DFT (LDA) gives Ba-substituted perovskite SrTiO3 (4 Ba on Sr sites per 8 formula units) (one quasi-random cell, stress-free, space group Cc, pseudocubic axes a ≤ b ≤ c, single domain at 0 K and fixed strain) (remark: the same calculation in r2SCAN+rVV10 missed its lab check; seems to include a switch that may be irreversible; the cell is polar, so this may be a frozen ferroelectric's response; omits the quantum motion that keeps real SrTiO3 non-polar) a b-axis relative permittivity between −1 and +1 MV/cm of 239, a ΔPb at 1 MV/cm (stiffer polarity) of 11.35 μC/cm2, an ESD at 1 MV/cm along b (stiffer bias polarity) of 4.38 J/cm³, an induced polarization ΔP at E = 1 MV/cm in the more polarizable sense of b of 30.82 μC/cm2 and an energy storage density at 1 MV/cm along b, in the softer direction of 3.88 J/cm³.

DFT (PBEsol) predicts that a superlattice of alternating (100) layers of anatase TiO2 and GeO2 (1 and 1 cation planes in turn, stress-free, space group P21/m, the ideal anatase cell's axes, single domain at 0 K and fixed strain) (remark: the same calculation in r2SCAN+rVV10 missed its lab check) has an out-of-plane dielectric constant between fields of ±1 MV/cm of 20.7, an induced polarization perpendicular to the layers at E = 1 MV/cm of 1.74 μC/cm2 and a capacitive energy density with an electric field of 1 MV/cm across the layers of 0.87 J/cm³.

DFT (PBEsol) predicts that TiO2 crystallized in the anatase phase ((112) epilayer, biaxial strain -1%, SG C2/c, parent anatase axes, a ≤ b, single domain, T = 0 K, const. strain) (remark: the same calculation in r2SCAN+rVV10 missed its lab check) has a secant permittivity along the film normal between ±1 MV/cm of 57.0, an induced polarization along the film normal at E = 1 MV/cm of 4.96 μC/cm2 and an energy-storage density W at 1 MV/cm normal to the film of 2.46 J/cm³.

r²SCAN+rVV10 with PBEsol's Born charges and ε∞ predicts that a (111)-oriented SrTiO3/CaTiO3 perovskite superlattice (3 and 1 cation planes in turn, stress-free, space group P1, pseudocubic axes a ≤ b ≤ c, single domain at 0 K and fixed strain) (remark: this method missed its lab check; functionals disagree on how polar it is; seems to include a switch that may be irreversible; the cell is polar, so this may be a frozen ferroelectric's response; omits the quantum motion that keeps real SrTiO3 non-polar) has an out-of-plane dielectric constant between fields of ±1 MV/cm of 359, a polarization induced by 1 MV/cm (normal to the layers, in the stiffer sense) of 8.06 μC/cm², an energy density stored at 1 MV/cm (normal to the layers, in the stiffer sense) of 3.63 J/cm³, a polarization induced by 1 MV/cm (normal to the layers, in the softer sense) of 55.42 μC/cm² and an energy density stored at 1 MV/cm (normal to the layers, in the softer sense) of 3.71 J/cm³.

DFT (LDA) predicts that Ti-site co-substituted SrTiO3 perovskite (1 Sc + 1 Ta, 4-f.u. cell) (stress-free P1 cell, most stable ordering found, pseudocubic frame with a ≤ b ≤ c, single-domain state at 0 K, strain held fixed) (remark: the same calculation in r2SCAN+rVV10 missed its lab check; functionals disagree on how polar it is; seems to include a switch that may be irreversible; the cell is polar, so this may be a frozen ferroelectric's response; omits the quantum motion that keeps real SrTiO3 non-polar) has a b-axis relative permittivity between −1 and +1 MV/cm of 150, a ΔPb at 1 MV/cm (stiffer polarity) of 8.85 μC/cm2, an ESD at 1 MV/cm along b (stiffer bias polarity) of 3.46 J/cm³, an induced polarization ΔP at E = 1 MV/cm in the more polarizable sense of b of 17.54 μC/cm2 and an energy storage density at 1 MV/cm along b, in the softer direction of 3.43 J/cm³.

DFT (PBEsol) predicts that a (111)-oriented SrTiO3/SrHfO3 perovskite superlattice ((m, n) = (3, 1) cation planes, relaxed to stress σ = 0, SG P-1, pc axes a ≤ b ≤ c, single domain, T = 0 K, const. strain) (remark: the same calculation in r2SCAN+rVV10 missed its lab check; omits the quantum motion that keeps real SrTiO3 non-polar) has an out-of-plane dielectric constant between fields of ±1 MV/cm of 129, an induced polarization perpendicular to the layers at E = 1 MV/cm of 11.37 μC/cm2 and a capacitive energy density with an electric field of 1 MV/cm across the layers of 5.48 J/cm³.

DFT (PBEsol) predicts that the perovskite polymorph of CaHfO3 (single-domain P-1 film, (110) orientation, biaxial strain of 0%, a ≤ b in pseudocubic notation, fixed cell at 0 K) (remark: not checked against measurements) has a secant permittivity along the film normal between ±1 MV/cm of 36.9, an induced polarization along the film normal at E = 1 MV/cm of 3.18 μC/cm2 and an energy-storage density W at 1 MV/cm normal to the film of 1.58 J/cm³.

DFT (PBEsol) gives rutile TiO2 with 2 Al_Ti and 1 V_O per 8-f.u. cell ((100) film commensurately strained to a RuO2 substrate, minimum-energy configuration among those examined, P1, ideal rutile crystal axes, single domain, 0 K, all strains held constant) (remark: the same calculation in r2SCAN+rVV10 missed its lab check; functionals give different space groups; the cell is polar, so this may be a frozen ferroelectric's response; undoped rutile TiO2 comes out much too soft) a secant permittivity along the film normal between ±1 MV/cm of 32.5, an induced OOP polarization at 1 MV/cm (dielectrically stiffer sense) of 2.75 μC/cm2 and an energy density ∫E dP on charging to 1 MV/cm in the stiffer of the two out-of-plane directions of 1.37 J/cm³.

DFT (LDA) gives rutile TiO2 with 2 Al for Ti and 1 O vacancy in 8 formula units (lowest arrangement found, (001) film at -1% biaxial strain, space group Cm, the ideal rutile cell's axes a ≤ b, single domain at 0 K and fixed strain) (remark: the same calculation in r2SCAN+rVV10 missed its lab check; undoped rutile TiO2 comes out much too soft) a secant permittivity along the film normal between ±1 MV/cm of 63.8, an induced OOP polarization at 1 MV/cm (dielectrically stiffer sense) of 5.37 μC/cm2 and an energy density ∫E dP on charging to 1 MV/cm in the stiffer of the two out-of-plane directions of 2.63 J/cm³.

DFT (LDA) gives RP Ba2TiO4 ((001) film biaxially strained by 0%, I4/mmm structure, indexed on the parent RP cell with a ≤ b, single domain, clamped at constant strain, 0 K) (remark: the same calculation in r2SCAN+rVV10 missed its lab check; functionals disagree on whether it's polar) a secant permittivity along the film normal between ±1 MV/cm of 19.8, an induced polarization along the film normal at E = 1 MV/cm of 1.67 μC/cm2 and an energy-storage density W at 1 MV/cm normal to the film of 0.82 J/cm³.

r²SCAN+rVV10 with PBEsol's Born charges and ε∞ gives Zr-substituted rutile TiO2 (1 Zr_Ti per 8-f.u. cell) ((110) film at -2% biaxial strain, space group Imm2, the ideal rutile cell's axes a ≤ b, single domain at 0 K and fixed strain) (remark: this method missed its lab check; for one orientation of the dopants; the field probably drives it into or near another form; undoped rutile TiO2 comes out much too soft) a secant permittivity along the film normal between ±1 MV/cm of 236, an induced OOP polarization at 1 MV/cm (dielectrically stiffer sense) of 18.53 μC/cm2 and an energy density ∫E dP on charging to 1 MV/cm in the stiffer of the two out-of-plane directions of 10.15 J/cm³.

DFT (PBEsol) gives Hf-substituted perovskite SrTiO3 (7 Hf on Ti sites per 8 formula units) (1 SQS cell, unstressed, sp. gr. P-1, apc ≤ bpc ≤ cpc, monodomain, 0 K, const. strain) (remark: not checked against measurements; omits the quantum motion that keeps real SrTiO3 non-polar) a b-axis relative permittivity between −1 and +1 MV/cm of 49.7, a P_ind along b at 1 MV/cm of 4.31 μC/cm2 and an ESD at 1 MV/cm along b of 2.10 J/cm³.

r²SCAN+rVV10 with PBEsol's Born charges and ε∞ predicts that anatase TiO2 with 1 Si for Ti in 8 formula units ((001) film at 0% biaxial strain, space group P-42m, the ideal anatase cell's axes a ≤ b, single domain at 0 K and fixed strain) (remark: this method missed its lab check) has a secant permittivity along the film normal between ±1 MV/cm of 23.9, an induced polarization along the film normal at E = 1 MV/cm of 2.03 μC/cm2 and an energy-storage density W at 1 MV/cm normal to the film of 1.01 J/cm³.

DFT (PBEsol) predicts that Sn-substituted rutile TiO2 (1 Sn_Ti per 8-f.u. cell) (single-domain C2/m phase at 0 K, (001) thin film with 0% in-plane biaxial strain, axes as in undistorted rutile, a ≤ b, strain held fixed) (remark: the same calculation in r2SCAN+rVV10 missed its lab check; undoped rutile TiO2 comes out much too soft) has a secant permittivity along the film normal between ±1 MV/cm of 215, an induced polarization along the film normal at E = 1 MV/cm of 18.92 μC/cm2 and an energy-storage density W at 1 MV/cm normal to the film of 8.20 J/cm³.

DFT (LDA) predicts that an anatase TiO2 supercell of 12 formula units with 1 Ti replaced by Sr and 1 O vacancy (lowest-energy configuration found, relaxed to zero stress, space group P1, parent anatase axes with a ≤ b, single domain at 0 K and constant strain) (remark: the same calculation in r2SCAN+rVV10 missed its lab check; the anatase cell is partly reconstructed) has a b-axis relative permittivity between −1 and +1 MV/cm of 38.0, a ΔPb at 1 MV/cm (stiffer polarity) of 3.26 μC/cm2, an ESD at 1 MV/cm along b (stiffer bias polarity) of 1.61 J/cm³, an induced polarization ΔP at E = 1 MV/cm in the more polarizable sense of b of 3.29 μC/cm2 and an energy storage density at 1 MV/cm along b, in the softer direction of 1.64 J/cm³.

DFT (PBEsol) gives a (001) superlattice of rutile TiO2 and ZrO2 (3 and 1 cation planes in turn, stress-free, space group Imma, the ideal rutile cell's axes a ≤ b, single domain at 0 K and fixed strain) (remark: the same calculation in r2SCAN+rVV10 missed its lab check; undoped rutile TiO2 comes out much too soft) an out-of-plane dielectric constant between fields of ±1 MV/cm of 212, an induced polarization perpendicular to the layers at E = 1 MV/cm of 18.67 μC/cm2 and a capacitive energy density with an electric field of 1 MV/cm across the layers of 7.88 J/cm³.

r²SCAN+rVV10 with PBEsol's Born charges and ε∞ gives perovskite CaTiO3 with 1 Y for Ti and 1 interstitial H in 8 formula units (lowest arrangement found, stress-free, space group P1, pseudocubic axes a ≤ b ≤ c, single domain at 0 K and fixed strain) (remark: this method missed its lab check; seems to include a switch that may be irreversible; the cell is polar, so this may be a frozen ferroelectric's response; r2SCAN+rVV10 overestimates undoped CaTiO3's permittivity) a b-axis relative permittivity between −1 and +1 MV/cm of 134, a ΔPb at 1 MV/cm (stiffer polarity) of 6.80 μC/cm2, an ESD at 1 MV/cm along b (stiffer bias polarity) of 2.97 J/cm³, an induced polarization ΔP at E = 1 MV/cm in the more polarizable sense of b of 16.74 μC/cm2 and an energy storage density at 1 MV/cm along b, in the softer direction of 3.54 J/cm³.

r²SCAN+rVV10 with PBEsol's Born charges and ε∞ predicts that Zr-substituted perovskite CaTiO3 (6 Zr on Ti sites per 8 formula units) (single SQS cell clamped at its stress-free shape and volume, P21 space group, pseudocubic setting with a ≤ b ≤ c, one domain, T = 0 K) (remark: not checked against measurements; the cell is polar, so this may be a frozen ferroelectric's response; r2SCAN+rVV10 overestimates undoped CaTiO3's permittivity) has a differential permittivity along c averaged over fields from −1 to +1 MV/cm of 42.1, a field-induced polarisation along c at 1 MV/cm, stiffer sense of 3.64 μC/cm2, a volumetric energy density stored at a c-axis bias of 1 MV/cm of the stiffer polarity of 1.85 J/cm³, an electric polarisation induced by a 1 MV/cm field in the more polarisable sense of the c axis of 3.65 μC/cm2 and a Wst at 1 MV/cm (field along the softer of ±c) of 1.80 J/cm³.

DFT (PBEsol) gives an anatase TiO2 supercell of 8 formula units with 2 Ti replaced by Ga and 1 O vacancy (minimum-energy configuration among those examined, no residual stress, sp. gr. C2/m, anatase parent-cell axes (a ≤ b), monodomain at constant strain and 0 K) (remark: the same calculation in r2SCAN+rVV10 missed its lab check; the anatase cell is probably only metastable) a b-axis relative permittivity between −1 and +1 MV/cm of 36.5, a P_ind along b at 1 MV/cm of 3.14 μC/cm2 and an ESD at 1 MV/cm along b of 1.55 J/cm³.

DFT (LDA) gives rutile TiO2 ((100) film clamped to the lattice of IrO2, space group Pnn2, the ideal rutile cell's axes, single domain at 0 K and fixed strain) (remark: the same calculation in r2SCAN+rVV10 missed its lab check; the cell is polar, so this may be a frozen ferroelectric's response; undoped rutile TiO2 comes out much too soft) a secant permittivity along the film normal between ±1 MV/cm of 79.7, an induced polarization along the film normal at E = 1 MV/cm of 6.97 μC/cm2 and an energy-storage density W at 1 MV/cm normal to the film of 3.47 J/cm³.

r²SCAN+rVV10 with PBEsol's Born charges and ε∞ predicts that a superlattice of alternating rutile TiO2 and SnO2 layers in the (110) orientation (1 and 3 cation planes in turn, stress-free, space group Pm, the ideal rutile cell's axes a ≤ b, single domain at 0 K and fixed strain) (remark: this method missed its lab check; undoped rutile TiO2 comes out much too soft) has an out-of-plane dielectric constant between fields of ±1 MV/cm of 15.7, an induced polarization perpendicular to the layers at E = 1 MV/cm of 1.31 μC/cm2 and a capacitive energy density with an electric field of 1 MV/cm across the layers of 0.65 J/cm³.

r²SCAN+rVV10 with PBEsol's Born charges and ε∞ predicts that a superlattice of alternating rutile TiO2 and SnO2 layers in the (001) orientation (7 and 1 cation planes in turn, stress-free, space group Pmna, the ideal rutile cell's axes a ≤ b, single domain at 0 K and fixed strain) (remark: this method missed its lab check; undoped rutile TiO2 comes out much too soft) has an out-of-plane dielectric constant between fields of ±1 MV/cm of 178, an induced polarization perpendicular to the layers at E = 1 MV/cm of 15.66 μC/cm2 and a capacitive energy density with an electric field of 1 MV/cm across the layers of 7.26 J/cm³.

DFT (LDA) predicts that a superlattice of alternating rutile TiO2 and HfO2 layers in the (001) orientation (2/1 cation-layer stacking, stress-free P42/mnm structure, ideal rutile axes, a ≤ b, monodomain, clamped-cell response at 0 K) (remark: the same calculation in r2SCAN+rVV10 missed its lab check; the rutile cell can't hold a distortion that may lower it; functionals give different space groups; undoped rutile TiO2 comes out much too soft) has an out-of-plane dielectric constant between fields of ±1 MV/cm of 89.3, an induced polarization perpendicular to the layers at E = 1 MV/cm of 7.82 μC/cm2 and a capacitive energy density with an electric field of 1 MV/cm across the layers of 3.90 J/cm³.

DFT (PBEsol) predicts that rutile TiO2 with 2 Y for Ti and 2 F for O in 8 formula units (lowest arrangement found, stress-free, space group P1, the ideal rutile cell's axes a ≤ b, single domain at 0 K and fixed strain) (remark: the same calculation in r2SCAN+rVV10 missed its lab check; the rutile cell is partly reconstructed; undoped rutile TiO2 comes out much too soft) has a differential permittivity along c averaged over fields from −1 to +1 MV/cm of 42.3, a field-induced polarisation along c at 1 MV/cm, stiffer sense of 3.63 μC/cm2, a volumetric energy density stored at a c-axis bias of 1 MV/cm of the stiffer polarity of 1.80 J/cm³, an electric polarisation induced by a 1 MV/cm field in the more polarisable sense of the c axis of 3.67 μC/cm2 and a Wst at 1 MV/cm (field along the softer of ±c) of 1.83 J/cm³.

r²SCAN+rVV10 with PBEsol's Born charges and ε∞ gives a superlattice of alternating rutile TiO2 and SnO2 layers in the (001) orientation (3 and 1 cation planes in turn, stress-free, space group Imma, the ideal rutile cell's axes a ≤ b, single domain at 0 K and fixed strain) (remark: this method missed its lab check; undoped rutile TiO2 comes out much too soft) an out-of-plane dielectric constant between fields of ±1 MV/cm of 146, an induced polarization perpendicular to the layers at E = 1 MV/cm of 12.87 μC/cm2 and a capacitive energy density with an electric field of 1 MV/cm across the layers of 6.00 J/cm³.

DFT (PBEsol) gives anatase TiO2 with 2 In for Ti and 1 Mo for Ti in 8 formula units (lowest arrangement found, stress-free, space group P1, the ideal anatase cell's axes a ≤ b, single domain at 0 K and fixed strain) (remark: the same calculation in r2SCAN+rVV10 missed its lab check; the cell is polar, so this may be a frozen ferroelectric's response) a b-axis relative permittivity between −1 and +1 MV/cm of 68.5, a ΔPb at 1 MV/cm (stiffer polarity) of 5.75 μC/cm2, an ESD at 1 MV/cm along b (stiffer bias polarity) of 2.58 J/cm³, an induced polarization ΔP at E = 1 MV/cm in the more polarizable sense of b of 6.20 μC/cm2 and an energy storage density at 1 MV/cm along b, in the softer direction of 2.75 J/cm³.

DFT (PBEsol) predicts that Hf-substituted perovskite CaTiO3 (5 Hf on Ti sites per 8 formula units) (single SQS cell clamped at its stress-free shape and volume, P1 space group, pseudocubic setting with a ≤ b ≤ c, one domain, T = 0 K) (remark: not checked against measurements; the cell is polar, so this may be a frozen ferroelectric's response; r2SCAN+rVV10 overestimates undoped CaTiO3's permittivity) has a b-axis relative permittivity between −1 and +1 MV/cm of 45.5, a ΔPb at 1 MV/cm (stiffer polarity) of 3.87 μC/cm2, an ESD at 1 MV/cm along b (stiffer bias polarity) of 1.92 J/cm³, an induced polarization ΔP at E = 1 MV/cm in the more polarizable sense of b of 4.02 μC/cm2 and an energy storage density at 1 MV/cm along b, in the softer direction of 2.03 J/cm³.

DFT (PBEsol) predicts that the perovskite polymorph of LaAlO3 ((001) film at +2% biaxial strain, space group Imma, pseudocubic axes a ≤ b, single domain at 0 K and fixed strain) (remark: not checked against measurements) has a secant permittivity along the film normal between ±1 MV/cm of 24.7, an induced polarization along the film normal at E = 1 MV/cm of 2.10 μC/cm2 and an energy-storage density W at 1 MV/cm normal to the film of 1.06 J/cm³.

DFT (PBEsol) predicts that perovskite SrSnO3 ((001) film at +3% biaxial strain, space group Pnma, pseudocubic axes a ≤ b, single domain at 0 K and fixed strain) (remark: not checked against measurements) has a secant permittivity along the film normal between ±1 MV/cm of 16.9, an induced polarization along the film normal at E = 1 MV/cm of 1.41 μC/cm2 and an energy-storage density W at 1 MV/cm normal to the film of 0.70 J/cm³.

DFT (PBEsol) gives Be-doped rock-salt MgO (2 Be replacing Mg in 16 formula units) (one quasi-random cell, (111) film clamped to the lattice of NbN, space group P1, pseudocubic axes a ≤ b ≤ c, single domain at 0 K and fixed strain) (remark: not checked against measurements; r2SCAN+rVV10 misses the rise in permittivity seen in real (Be,Mg)O films) a secant permittivity along the film normal between ±1 MV/cm of 12.3, an induced polarization along the film normal at E = 1 MV/cm of 1.00 μC/cm2 and an energy-storage density W at 1 MV/cm normal to the film of 0.50 J/cm³.

DFT (PBEsol) gives O-site co-substituted SrHfO3 perovskite (1 N + 1 F, 8-f.u. cell) (stress-free P1 cell, most stable ordering found, pseudocubic frame with a ≤ b ≤ c, single-domain state at 0 K, strain held fixed) (remark: not checked against measurements) a differential permittivity along c averaged over fields from −1 to +1 MV/cm of 29.5, an induced polarization along c at 1 MV/cm of 2.52 μC/cm2 and a volumetric capacitive energy density at 1 MV cm⁻¹ along c of 1.26 J/cm³.

DFT (PBEsol) gives Ba-substituted perovskite SrZrO3 (4 Ba on Sr sites per 8 formula units) (one quasi-random cell, stress-free, space group Pmm2, pseudocubic axes a ≤ b ≤ c, single domain at 0 K and fixed strain) (remark: not checked against measurements) a large-signal εr (E ∥ a, ±1 MV/cm) of 65.5, a polarization change ΔP along a under an applied field of 1 MV/cm of 5.71 μC/cm2 and an energy-storage density W at E = 1 MV/cm (E ∥ a) of 2.73 J/cm³.